First-principles data

When regular Zn–O bond near the interface between amorphous InGaZn<sub>4</sub>O<sub>7</sub> and amorphous HfO<sub>2</sub> on top of it (1.9 Å into the amorphous InGaZn4O7 from interface 2, total charge 0, reaction: among the atoms of Zn-O + HF, a step that breaks Zn-O, Zn-F, O-Hf, Hf-O and O-H and forms Zn-F, O-Hf, O-H and Hf-O) is calculated with r2SCAN+rVV10 (remark: one path at one site in one model; a more direct path may be much lower; may include a change elsewhere in the stack; an end point may not be fully relaxed; not checked against measurements), the activation barrier in the forward direction is 1.23 eV and the reverse energy barrier is 0.83 eV.

We ran HSE06 on a C dangling bond back-bonded to three Si atoms near the Al<sub>2</sub>O<sub>3</sub>/4H-SiC(0001) interface (1.0 Å into the 4H-SiC from interface 2, the C face, (000-1), of 4H-SiC against Al2O3, total charge 0, reaction: C-H → bare C + H in a nearby bond) (remark: one path at one site in one model; the bonds that change differ from those named; this method missed its lab check) and found that its activation barrier in the forward direction is 3.06 eV.